Simulation summary

compound & system & method & result \\
\hline
clean (10-10) facet of GaN & etch step *NH + HBr(g) → Br (on 1 Ga) + *NH-H (HBr splitting its H-Br bond; once the site has reacted with 1 HBr), simulation cell of 0.99 nm² & r²SCAN+rVV10 & newly formed N–H bond distance in the product state 1.03 Å \\
β-Si3N4(0001) terminated with 6.0 NH2/nm² and 6.0 NH/nm² & etch step (*N)Si(OH)3 + HF(g) → *NH + SiF(OH)3(g) (HF breaking the last Si-N back bond; once the site has reacted with 2 H2O), surface area of 1.50 nm² per cell & r²SCAN+rVV10 & d(N–H) of the new bond in the product 1.01 Å \\